Calculated properties

When an Li atom inserted into amorphous Ta3N5 (EF = Eg/2 above the VBM) is calculated with r2SCAN+rVV10 on r2SCAN geometries (remark: not checked against measurements; a learned potential made the glass), the thermodynamically stable charge state is 1 e.
When an extra Sb atom in porous organosilicate glass (SiCOH) with two methyl groups to three Si (Fermi level at mid-gap) is calculated with HSE06 on r2SCAN geometries (remark: not checked against measurements; the glass is a bond-switching model), the thermodynamically stable charge state is 0.00 e.